Computed values

| Crystal | Symmetry | Case | Theory | Remark | Result |
|---|---|---|---|---|---|
| LiRbHgTe | F-43m | - | HSE06+BSE | - | median optical excitation energy 2.656 eV |
| cristobalite-type NOP | I212121 | biaxially strained by +2% in the (010) plane | DFT-PBEsol | - | E_strained − E_unstrained 4.783 meV/atom; average in-plane stress (tensile positive) 3.374 GPa |
| cubic BiINa2O6 | Fm-3m | - | MACE-MPA-0 (machine-learned potential) | - | lowest zone-center optical phonon frequency (negative if imaginary) -131.4 1/cm |
| hexagonal AgAlO2 | P63/mmc | uniaxially strained by +1% along [0001] | DFT-PBEsol | - | E_strained − E_unstrained 1.481 meV/atom; uniaxial stress (tension positive) 4.571 GPa |
| trigonal Ga3PdSc2 | P3m1 | - | PET-MAD-S 1.6 (machine-learned potential) | - | arithmetic mean of the Voigt and Reuss shear moduli 45.93 GPa; Young's modulus E in the Hill approximation 117.6 GPa; elastic modulus C11 160.0 GPa; elastic modulus C12 87.04 GPa; elastic modulus C13 50.70 GPa; elastic modulus C33 122.7 GPa |
| tetragonal AlCuSe2 | P42/m | +2.25% biaxial strain parallel to (001), zero out-of-plane strain | DFT-PBEsol | without LO-TO splitting | top zone-centre optical mode 426 1/cm |
| tetragonal Au3Li | P4/mmm | - | DFT (LDA) | doubtful | mean Fermi speed 9.905 10⁵ m/s |
| rhombohedral BaIO6RbSr | R3 | - | DFT-PBEsol | - | lowest zone-center optical phonon frequency (negative if imaginary) 79.53 1/cm; average ε∞ 3.226; long-wavelength refractive index n∞ averaged over polarisation directions 1.796; signed birefringence (nε − nω) -0.070 |
| PdGeTe | F-43m | - | hybrid DFT (HSE06) | - | calculated Eg 0.00 eV |
| hexagonal NaO | P63/mmc | - | hybrid DFT (HSE06) | - | calculated Eg 3.90 eV |
| cubic Cu3GeN | Pm-3m | - | DFT-PBEsol | - | average DOS within approximately ±0.2 eV of the Fermi level 0.443 states/eV per atom; arithmetic mean of the Voigt and Reuss shear moduli 23.89 GPa; Young's modulus E in the Hill approximation 67.93 GPa; elastic modulus C11 191.7 GPa; elastic modulus C12 120.6 GPa; elastic modulus C44 18.21 GPa |
| hexagonal GeLaSi | P6/mmm | - | DFT (r2SCAN) | - | average DOS within approximately ±0.2 eV of the Fermi level 0.671 states/eV per atom; unscreened plasma energy averaged over polarisation directions 5.617 eV; intraband plasma frequency ωp (E ∥ ab) 6.295 eV; Drude plasma energy ħω_p along the c axis 3.922 eV; ρ0λ averaged over transport directions 10.59 10⁻¹⁶ Ω m²; ρ0λ within the basal plane 8.646 10⁻¹⁶ Ω m² |
| monoclinic AgCu2Lu3O6 | C2/m | - | TASK | - | effective mass of electrons 0.66 m₀ |
| YGaOSe2 | P4/nmm | - | AM05 | - | mean atomic volume 19.1 Å³/atom |
| orthorhombic Au2Ca4P4PdPt | Imm2 | - | hybrid DFT (HSE06) | - | formation enthalpy -1.06 eV/atom |
| cubic GeMn | P213 | external pressure of 10 GPa | CHGNet 0.3.0 (machine-learned potential) | - | mean atomic volume 12.3 Å³/atom |
| trigonal Lu3S2Te | P-3m1 | - | PET-OMat-S (machine-learned potential) | - | formation enthalpy -1.61 eV/atom |
| monoclinic Ba2H7Re | Cm | biaxially strained by -1.6% in the (001) plane | DFT (r2SCAN) | - | static εr 10.7 |
| tetragonal CdMgS2 | P4/mmm | - | AFQMC | - | cohesive energy Ec 3.353 eV/atom |
| CaPtBi2 | P-6m2 | - | BEEF-vdW | doubtful: the cell and its end members may not have kept one structure | ΔE_mix vs. P63/mmc CaBi and P63/mmc PtBi 185.2 meV/atom |
| orthorhombic BaCd2O3 | Immm | - | DFT (LDA) | doubtful | average ε∞ 5.884; long-wavelength refractive index n∞ averaged over polarisation directions 2.426 |
| AuAgSn | Imm2 | - | hybrid DFT (HSE06) | doubtful: it relaxed to a cell whose proportions differ from the given one's by over 8% | mean atomic volume 21.4 Å³/atom |
| tetragonal ClHRb2 | P4/mmm | - | PET-OMAD-S (machine-learned potential) | - | S-wave velocity of the polycrystalline material 1.831 km s⁻¹; ΘD (elastic) 189.9 K |
| MgCd2Te3 | Pm | - | PBEsol+D3(BJ) | - | ΔE_mix vs. R3m MgTe and R3m CdTe 2.579 meV/atom |